r²SCAN+rVV10 gives a free-standing Hf0.5Zr0.5O2 slab (parent phase: non-polar orthorhombic Pbcn, orientation: (101), cation layers: 8) (4.9 x 5.7 x 5.2 Å reference cell for hkl, interleaved Hf and Zr planes, top and bottom surfaces each with 2 H2O adsorbed per 41 Å² cell) (remark: not checked against measurements; the bare film is only metastable; it may have no barrier to the lower form; sensitive to the arrangement of H; only metastable) an ionisation potential shift relative to the clean slab (measured from the bulk valence band maximum, averaged over the two faces) of -0.27 eV. ωB97M-V//ωB97X-D3(BJ) gives the gas-phase dissociation GaMe3(thf)⁺ → GaMe2(thf)⁺ + CH3 (thf: tetrahydrofuran) (remark: not checked against measurements) a ΔE of dissociation at 0 K of 0.38 eV. HSE06//r²SCAN+rVV10 predicts that Ga_1 on monolayer MoS2 (remark: the same calculation in r2SCAN+rVV10 missed its lab check on barriers) has a hopping barrier along the easiest diffusion direction of 0.234 eV. HSE06 on r²SCAN geometries gives P63mc 4H-SiC with 2.78% Ti occupancy of the C sublattice (1.3×10²¹ cm⁻³) (periodic supercell, dopant charge state q = 0, k site next to 4 Si, undoped r2SCAN cell parameters, site point group C_s, SOC not included) (remark: not checked against measurements) a free carriers per dopant in the host bands of 0.00 and a theoretical E_g (undoped host) of 3.137 eV.